Simulation summary

When Bi1 Fe1 O7 Y2 (Imma) is calculated with r2SCAN+U, the net magnetic moment μ is 0.00 μB/atom. We ran r2SCAN on Ca1 O5 Pd1 V1 (P-1) (T = 300 K) and found that its 50% quantile of the κL-weighted phonon frequency distribution for a 100 nm grain size is 79 cm^-1 and its 90% quantile of the κL-weighted phonon frequency distribution for a 100 nm grain size is 441 cm^-1. When silver tetrathiotungstate (P-42m) (T = 300 K) is calculated with r2SCAN+rVV10, the 50% quantile of the κL-weighted phonon frequency distribution is 27 cm^-1 and the 90% quantile of the κL-weighted phonon frequency distribution is 85 cm^-1. When Ba2 Mn1 O6 Ta1 (I4/mmm) (T = 600 K) is calculated with r2SCAN+U, the 50% quantile of the κL-weighted phonon frequency distribution for a 100 nm grain size is 92 cm^-1 and the 90% quantile of the κL-weighted phonon frequency distribution for a 100 nm grain size is 335 cm^-1.